Calculated properties

G0W0 with the Bethe-Salpeter equation (from r2SCAN) predicts that BeO₇Si₂Sr₂ [P-42₁m] has a G0W0-BSE energy of the first direct exciton of 7.58 eV and a theoretical exciton binding energy Eb accounted for in the optical band gap of 0.79 eV.